{"compound": "adsorbed layer of NH2 on Si-terminated NbSi2(10-12)", "system": "1.53 nm² cell", "method": "r2SCAN+rVV10//rev-vdW-DF2", "remark": "not checked against measurements; the surface itself rearranges; may be far too high, as forms that rebuild the surface were set aside", "mean formation energy per adsorbate (15.6 per nm², against NH3(g) and H2(g)) [eV]": -0.20}
{"compound": "adlayer of Cp on Si-terminated TaSi2(10-12)", "system": "1.53 nm² cell", "method": "rev-vdW-DF2", "remark": "not checked against measurements", "mean formation energy per adsorbate (4.6 per nm², against CH4(g) and H2(g)) [eV]": 5.73, "mean formation energy per adsorbate (5.2 per nm², against CH4(g) and H2(g)) [eV]": 5.91, "mean formation energy per adsorbate (5.9 per nm², against CH4(g) and H2(g)) [eV]": 6.11}
{"compound": "atomic H adlayer on Al-terminated Al3Ta(110)", "system": "1.4 nm² cell", "method": "r2SCAN+rVV10//rev-vdW-DF2", "remark": "not checked against measurements", "mean formation energy per adsorbate (0.7 per nm², against H2(g)) [eV]": 0.05, "mean formation energy per adsorbate (6.5 per nm², against H2(g)) [eV]": -0.16, "mean formation energy per adsorbate (8.6 per nm², against H2(g)) [eV]": -0.18, "mean formation energy per adsorbate (10.8 per nm², against H2(g)) [eV]": -0.18, "mean formation energy per adsorbate (12.9 per nm², against H2(g)) [eV]": -0.18}
{"compound": "adsorbed layer of CHC on Si-terminated CoSi2(111)", "system": "1.12 nm² cell", "method": "optB88-vdW//rev-vdW-DF2", "remark": "not checked against measurements", "mean formation energy per adsorbate (8.1 per nm², against CH4(g) and H2(g)) [eV]": 3.66}
{"compound": "an adlayer of Me-amd on Ni-terminated δ-Ni2Si(100) (axes b < a < c)", "system": "1.57 nm² cell, Me-amd: N,N'-dimethylacetamidinate", "method": "RPBE//rev-vdW-DF2", "remark": "not checked against measurements; the surface itself rearranges; a forced packing, past saturation", "mean formation energy per adsorbate (4.5 per nm², against CH4(g), NH3(g) and H2(g)) [eV]": 6.65, "mean formation energy per adsorbate (5.1 per nm², against CH4(g), NH3(g) and H2(g)) [eV]": 7.35}
{"compound": "an adlayer of CH3O on Mo(110)", "system": "1.12 nm² cell", "method": "optB88-vdW//rev-vdW-DF2", "remark": "the surface itself rearranges; at best metastable in rev-vdW-DF2; a forced packing, past saturation", "mean formation energy per adsorbate (13.4 per nm², against CH4(g), H2O(g) and H2(g)) [eV]": 0.67}
{"compound": "SiH on Ir(211)", "system": "1.09 nm² cell", "method": "r2SCAN+rVV10//rev-vdW-DF2", "remark": "at best metastable in rev-vdW-DF2; a forced packing, past saturation", "mean formation energy per adsorbate (16.4 per nm², against SiH4(g) and H2(g)) [eV]": -1.27}
{"compound": "H-covered Ni(111) surface (atomic H adlayer)", "system": "0.85 nm² cell", "method": "rev-vdW-DF2", "remark": "not checked against measurements", "mean formation energy per adsorbate (16.5 per nm², against H2(g)) [eV]": -0.54, "mean formation energy per adsorbate (18.9 per nm², against H2(g)) [eV]": -0.53, "mean formation energy per adsorbate (23.6 per nm², against H2(g)) [eV]": -0.40}
{"compound": "an adlayer of atomic Br on Si-terminated ZrSi2(021) (axes c < a < b)", "system": "0.92 nm² cell", "method": "r2SCAN+rVV10//rev-vdW-DF2", "remark": "not checked against measurements", "mean formation energy per adsorbate (1.1 per nm², against Br2(g)) [eV]": -2.43, "mean formation energy per adsorbate (2.2 per nm², against Br2(g)) [eV]": -2.41, "mean formation energy per adsorbate (3.3 per nm², against Br2(g)) [eV]": -2.37, "mean formation energy per adsorbate (4.4 per nm², against Br2(g)) [eV]": -2.22, "mean formation energy per adsorbate (5.5 per nm², against Br2(g)) [eV]": -2.11, "mean formation energy per adsorbate (6.6 per nm², against Br2(g)) [eV]": -2.04}
{"compound": "adlayer of acac on Ru/Si-terminated CsCl-type RuSi(110)", "system": "1.7 nm² cell, acac: acetylacetonate", "method": "optB88-vdW//rev-vdW-DF2", "remark": "not checked against measurements", "mean formation energy per adsorbate (4.1 per nm², against CH4(g), H2O(g) and H2(g)) [eV]": 4.78}
{"compound": "adlayer of EtCp on Ni/Si-terminated NiSi(111)", "system": "1.54 nm² cell", "method": "rev-vdW-DF2", "remark": "not checked against measurements", "mean formation energy per adsorbate (0.6 per nm², against CH4(g) and H2(g)) [eV]": 5.13, "mean formation energy per adsorbate (1.3 per nm², against CH4(g) and H2(g)) [eV]": 5.16, "mean formation energy per adsorbate (1.9 per nm², against CH4(g) and H2(g)) [eV]": 5.22, "mean formation energy per adsorbate (2.6 per nm², against CH4(g) and H2(g)) [eV]": 5.25, "mean formation energy per adsorbate (3.2 per nm², against CH4(g) and H2(g)) [eV]": 5.82}
{"compound": "an adlayer of atomic C on Sc/Si-terminated ScSi(010) (axes c < a < b)", "system": "1.16 nm² cell", "method": "rev-vdW-DF2", "remark": "not checked against measurements; the surface itself rearranges; may be far too high, as forms that rebuild the surface were set aside", "mean formation energy per adsorbate (10.3 per nm², against CH4(g) and H2(g)) [eV]": 2.05}
{"compound": "Me-amd adlayer on Ru(10-15)", "system": "1.35 nm² cell, Me-amd: N,N'-dimethylacetamidinate", "method": "RPBE//rev-vdW-DF2", "remark": "not checked against measurements; at best metastable in rev-vdW-DF2; a forced packing, past saturation", "mean formation energy per adsorbate (5.9 per nm², against CH4(g), NH3(g) and H2(g)) [eV]": 8.00}
{"compound": "atomic O adlayer on Si-terminated NiSi2(111)", "system": "1.15 nm² cell", "method": "r2SCAN+rVV10//rev-vdW-DF2", "remark": "not checked against measurements; the surface itself rearranges; at best metastable in rev-vdW-DF2; may be far too high, as forms that rebuild the surface were set aside", "mean formation energy per adsorbate (11.3 per nm², against O2(g)) [eV]": -3.13, "mean formation energy per adsorbate (13.0 per nm², against O2(g)) [eV]": -2.66}
{"compound": "adsorbed layer of NH on Al-terminated NiAl(100)", "system": "1.0 nm² cell", "method": "r2SCAN+rVV10//rev-vdW-DF2", "remark": "not checked against measurements", "mean formation energy per adsorbate (1.0 per nm², against NH3(g) and H2(g)) [eV]": -0.86}
{"compound": "adlayer of RhCp on Rh(111)", "system": "1.57 nm² cell", "method": "rev-vdW-DF2", "remark": "not checked against measurements", "mean formation energy per adsorbate (5.7 per nm², against Rh(s), CH4(g) and H2(g)) [eV]": 6.00}